Simulation summary

Sr<sub>2</sub>ZnBN<sub>3</sub> (P4/mmm, #123)
functional: HSE06
calculated energy gap: 0.00 eV

Ti<sub>2</sub>N<sub>2</sub>Se (P-3m1, #164)
functional: r2SCAN+D3(BJ)
enthalpy of formation: -1.56 eV per atom

Mo4GeC2As (P-6m2)
functional: PBEsol
volume per atom: 13.1 Å³ per atom

Rb<sub>2</sub>Ge<sub>2</sub>Se<sub>5</sub> (P2<sub>1</sub>/c, #14)
functional: MACE-MPA-0 (machine-learned potential)
remark: without LO-TO splitting
maximum zone-center phonon frequency (no LO-TO splitting): 299 1/cm

SrCaGe<sub>4</sub>O<sub>10</sub> (P1, #1)
functional: HSE06
calculated energy gap: 4.47 eV

intermetallic La<sub>3</sub>Au<sub>2</sub> (R-3c, #167)
functional: HSE06
remark: without LO-TO splitting
maximum zone-center phonon frequency (no LO-TO splitting): 128 1/cm

iron bismuth selenide Fe<sub>5</sub>BiSe<sub>4</sub> (Immm, #71)
functional: r2SCAN
remark: not the ground state
calculated energy gap: 0.00 eV

rubidium lithium selenide RbLiSe (P4/nmm, #129)
functional: PET-OMat-S+D3(BJ) (machine-learned potential)
remark: without LO-TO splitting
maximum zone-center phonon frequency (no LO-TO splitting): 358 1/cm